Computed values

PET-OMat-S (machine-learned potential) predicts that a Cu₂AgAu₂Pd₂(001) slab [C2/m] (11.8 Å thick layer) has a γ_surf of 1.23 J m⁻².
PBEsol gives bismuth substituting for tantalum in TaHfN [P4/nmm] (1 in every 8 substituted) a DOS near EF (about ±0.4 eV) of 0.503 states/eV per atom.